formula & space group & functional & result \\
\hline
Nb10Si6C & P-31m, trigonal & r²SCAN & Im ε_inter at ħω = 0.5 eV 73; Im ε_inter at ħω = 0.75 eV 55; Im ε_inter at ħω = 1 eV 43; Im ε_inter at ħω = 1.25 eV 33; Im ε_inter at ħω = 1.5 eV 27; Im ε_inter at ħω = 2 eV 25 \\
Hf8MnCo2 & C2/m, monoclinic & r²SCAN & Bader volume averaged over Hf sites 17.6 Å^3; Bader volume averaged over Mn sites 23.1 Å^3; Bader volume averaged over Co sites 20.9 Å^3 \\
Ni7IrPt4 & P-3m1 & r²SCAN & density of states at the Fermi level with spin-orbit coupling 0.78 per eV per atom; E_coh with spin-orbit coupling 4.94 eV/atom \\
ZrNbIr6 & P4/mmm, tetragonal & r²SCAN & bulk modulus B 313 GPa \\
K2LiVO4 & Cmc21, orthorhombic & r2SCAN with spin–orbit coupling & spin splitting of the valence band 0.00 meV; conduction band spin-splitting energy 0.00 meV \\
Tl2PdI2Br2 & Pmm2, orthorhombic & r2SCAN+rVV10 & Bader volume averaged over Tl sites 31.2 Å^3; Bader volume averaged over Pd sites 23.7 Å^3; Bader volume averaged over I sites 42.6 Å^3; Bader volume averaged over Br sites 34.6 Å^3 \\
defect pyrochlore RbFe2F6 & - & r2SCAN+U & number of electrons in occupied 4p states per Rb atom 6.0; VBM-referenced center of mass of the occupied Rb 4p partial DOS -10.27 eV; number of electrons in occupied 3d states per Fe atom 5.8; VBM-referenced center of mass of the occupied Fe 3d partial DOS -5.47 eV; number of electrons in occupied 2p states per F atom 5.7; VBM-referenced center of mass of the occupied F 2p partial DOS -5.18 eV \\
LaCrMnC2 & I-4m2, tetragonal & r²SCAN & CIE L* 75; a* -1; CIELAB yellow-blue coordinate b* 7; CIELAB chroma C* 8 \\
CaPd2Ag3 & P6/mmm & r²SCAN & product of resistivity and electron mean free path along the least favourable axis 15.9 ×10⁻¹⁶ Ω m² \\
ZrFe4Al8 & I4/mmm, tetragonal & r²SCAN & Drude plasma frequency 3.65 eV; rms electron group velocity at EF 4.26 ×10⁵ m/s; bulk resistivity × electron mean free path 17.6 ×10⁻¹⁶ Ω m²; min. plasma freq. 3.15 eV; maximum plasma frequency 3.88 eV; product of resistivity and electron mean free path along the most favourable axis 15.8 ×10⁻¹⁶ Ω m² \\
CoNi2Ir3 & C2/m & r²SCAN & magnetization M 0.80 Bohr magnetons per atom \\
Sc2AgSn3 & C2/c, monoclinic & r²SCAN & density of states at the Fermi level 0.53 per eV per atom \\